Computed values

Within r2SCAN, an In atom (bonded to 6 O; to 5 O without the defect; 2.74 Å from the defect) at interstitial H (charge +1; as a hydroxyl; nearest metals In at 2.7 Å, Zn at 2.8 Å, In at 2.8 Å, In at 3.1 Å and In at 3.1 Å) in amorphous InGaZnO4 (cooled at 270 K/ps) (remark: not checked against measurements; a learned potential made the glass; includes a lasting rearrangement of the glass; without the cell's charged background, about 0.2 eV higher per unit of positive charge; with the core hole its sign may differ) is found to have an initial-state In 1s core-level binding energy shift relative to the In average in the defect-free film of -0.02 eV and an initial-state In 1s core-level binding energy shift relative to the same atom in the defect-free structure of -0.05 eV.